First-principles data

aluminum niobate (AlNbO₄) in Cmmm, ε_biax = -1% in the (001) plane / rSCAN / hole eff. mass (directional harmonic avg.): 1.641 m_0
polar orthorhombic hafnium oxide in Pca2₁, +4.5% shear deformation between [100] and [010] / PBEsol (remark: doubtful) / hole eff. mass (directional harmonic avg.): 1.650 m_0
GaAl₂As₃ in Cm, Cm configuration, 39% heteroatomic pairs / PBEsol / hole eff. mass (directional harmonic avg.): 0.182 m_0 / G_H: 40.02 GPa / Young's modulus (Voigt–Reuss–Hill average): 101.3 GPa / Poisson's ratio (Voigt–Reuss–Hill average): 0.265 / calculated Vickers hardness (empirical relation): 6.043 GPa / polycrystalline longitudinal elastic wave velocity v_l: 5.464 km/s
ordered LiTa₀.₅Nb₀.₅O₃ in R-3 / PBEsol / hole eff. mass (directional harmonic avg.): 1.769 m_0
ordered AlAs₀.₁₂₅P₀.₁₂₅Sb₀.₇₅ in Amm2 / LDA (remark: doubtful) / hole eff. mass (directional harmonic avg.): 0.341 m_0
Ba3SnHf2O9 in P4/mmm / r2SCAN / hole eff. mass (directional harmonic avg.): 1.354 m_0 / G_H: 106.7 GPa / Young's modulus (Voigt–Reuss–Hill average): 264.0 GPa / C11: 322.4 GPa / C12: 87.20 GPa
ordered Ba₀.₅Sr₀.₅HfO₃ in P4/mmm / PBE (remark: doubtful) / hole eff. mass (directional harmonic avg.): 1.162 m_0
hafnium silicate (HfSiO₄) in I4₁md, under 15 GPa / PBE / hole eff. mass (directional harmonic avg.): 1.661 m_0